DFT results

Task: estimate the r2SCAN shifted to the HSE06 gap result for Nb3BiO9 (P21/m).
Answer: refractive index n in the crystallographic c direction at λ = 589 nm 2.44, refractive index at 589 nm for light polarized along a 2.55 and refractive index n along [010] at λ = 589 nm 2.59

Q: What does r2SCAN+U give for Mn2BiSrO6 (Cm)?
A: The d ln μ/d ln V of the magnetic moment μ is 0.47 and the bulk modulus (K) is 141 GPa.